1st TS of W-O scission in WO₃ wet etching (etchant HF, water solvent, cluster model WO₂(OH)-OWO₂OH), 1 further explicit water, etchant at 1 mol/L, a path on which the metal first binds the new group; at this point: W-F forms and H transfer
functional: B3LYP-D4/C-PCM
tungsten–oxygen separation along the bond to the leaving group: 1.916 Å
imaginary frequency magnitude: 257 1/cm
r(W–F, forming): 2.345 Å
angle θ between the incipient bond and the bond to the leaving group (LG): 78 degrees

HfZrO₄ (HZO) (space group P-1, No. 2), Ce incorporated on the Zr sublattice (CeZr), alloy with ordered site occupancies
functional: DD-RSH-CAM
remark: a further charge may be stable; not checked against measurements
upper limit of the stable charge-state range: 0.00 e
lowest value of q among the stable charge states: -1 e

Ge(111) whose top-layer Ge atoms each carry one Br, etch step (*Ge)3GeBr + HCl(g) → (*Ge)2GeBrCl + *GeH (HCl breaking the Ge-Ge back bond), 1.25 nm² supercell
functional: r²SCAN+rVV10
remark: not checked against measurements
reactant adsorption energy before reaction (negative means binding): -0.19 eV
reaction energy with the separated reactants as the zero of energy: 1.77 eV

a-La₂Si₂O₇, one Ne atom, site of lowest insertion energy in one supercell, nearest atom of the unperturbed glass 2.68 Å from its center, tightest contact Ne–O 2.73 Å
functional: r²SCAN on r²SCAN+rVV10 geometries
remark: not checked against measurements; a learned potential made the glass
incorporation energy relative to the isolated gas species (negative if bound): 0.01 eV